DFT (PBEsol) run on hexagonal lanthanum rhodium aluminum germanide (La3RhAl3Ge2) (space group P-62m, no. 189) finished: ΔH_f = -0.80 eV atom⁻¹
hybrid DFT (HSE06) run on hexagonal Ag2Rb2SeTe (space group P-6m2, no. 187) finished: ΔH_f = -0.77 eV atom⁻¹
hybrid DFT (HSE06) run on orthorhombic ScGe2TaO6 (space group Amm2, no. 38) finished: theoretical direct band gap = 4.303 eV
DFT (r2SCAN) run on orthorhombic Mo2RuNi intermetallic (space group Cmmm, no. 65) finished: V/N = 13.8 A^3/atom
DFT (PBEsol) run on trigonal gallium aluminum nitride (GaAl5N6) (space group P3m1, no. 156) finished: V/N = 10.6 A^3/atom
DFT (r2SCAN) run on monoclinic rubidium potassium thallium bromide (RbK2TlBr4) (space group P2/m, no. 10), +3.6% (001) biaxial strain finished: energy difference ΔE with respect to the unstrained lattice = 5.290 meV atom⁻¹, mean in-plane stress σ_∥ (positive = tensile) = 0.607 GPa
DFT (PBEsol) run on rhombohedral RhNaSSe (space group R3m, no. 160) finished: V/N = 19.0 A^3/atom
hybrid DFT (HSE06) run on RhCu7 (space group Fm-3m) finished: V/N = 12.2 A^3/atom
DFT (PBEsol) run on tetragonal silicon disulfide, -4.5% strain along [001], no Poisson relaxation finished: energy difference ΔE with respect to the unstrained lattice = 7.655 meV atom⁻¹, longitudinal stress in uniaxial tension (+) or compression (−) = -2.285 GPa
PET-OMat-S (machine-learned potential) run on tetragonal TiIrRuAl6 intermetallic (space group P4mm, no. 99) (remark: without LO-TO splitting) finished: highest optical phonon frequency at Γ = 415 cm-1
PET-OMat-S (machine-learned potential) run on hexagonal sodium silver copper selenide (Na2AgCuSe2) (space group P-6m2, no. 187) finished: ΔH_f = -0.56 eV atom⁻¹
HISS run on monoclinic yttrium scandium carbide (YSc5C4) (space group C2/m, no. 12) finished: V/N = 17.6 A^3/atom